Crystal	Space group	Theory	Remark	Magnetization M [μ_B/atom]
ordered Zr0.75Ti0.25N	Cmmm, no. 65	r²SCAN	-	0.00
BaIn3RhSn	Pmma, no. 51	r²SCAN	-	0.00
BBr5Ho4	C2/m, no. 12	r2SCAN+rVV10	4f moments left out	0.00
LaTe3 (lanthanum tritelluride)	Cmcm, no. 63	rev-vdW-DF2	-	0.00
BaCdSbP	I4/mmm	r2SCAN+rVV10	-	0.00
Ca4InO5	I4/m, no. 87	r2SCAN+rVV10	-	0.00
CuS4Zr2	Fd-3m, no. 227	r2SCAN+rVV10	-	0.00
NbWNi6	P4/mmm	r²SCAN	-	0.00
AsBi4Te7	P-3m1, no. 164	rev-vdW-DF2	-	0.00
PaN (protactinium nitride)	Fm-3m, no. 225	r²SCAN	-	0.00
CaO (quicklime)	-	r2SCAN+rVV10	-	0.00
NdGaO3	P63cm	r²SCAN	4f moments left out	0.00
As2Pd2Sr	I4/mmm, no. 139	r²SCAN	-	0.00
GaNi6Tc	P4/mmm, no. 123	r²SCAN	-	0.26
Ga3Te4	P-43m, no. 215	r2SCAN+rVV10	-	0.00
CuFNaO4S	C2/c, no. 15	r2SCAN+U	-	0.00
K2Al2Te3S	C2	r2SCAN+rVV10	-	0.00
As2Ni2O8Sr	I4_1cd, no. 110	r2SCAN+U	-	0.00
NiSi3Tm3	C2/m, no. 12	r²SCAN	4f moments left out	0.00
TlSe-type In0.5Ga0.5Se	-	r2SCAN+rVV10	-	0.00
β-thorium disilicide	-	r²SCAN	-	0.00
Fe14GeMn	Cmmm, no. 65	r²SCAN	-	2.46
Ba2In2Se5	Pbca, no. 61	r²SCAN	-	0.00
Ge4MnNi15	P4/mmm, no. 123	r²SCAN	the magnetic order is undecided	0.37
BaH2 (barium hydride)	Pnma, no. 62	optB86b-vdW	-	0.00
HfTiCu	P4/nmm	r²SCAN	-	0.00
DyS6Sb3	P2_1/m, no. 11	r2SCAN+rVV10	4f moments left out	0.00
AuSr2	Pnnm, no. 58	r²SCAN	-	0.00
Ti3C2Sb	P63/mmc	r²SCAN	-	0.00
TmZr5	P-62m	r²SCAN	4f moments left out	0.00
rhombohedral arsenic tritelluride	-	HSE06+D3	-	0.00
As2Ba2Ge	P2_1/c, no. 14	r²SCAN	-	0.00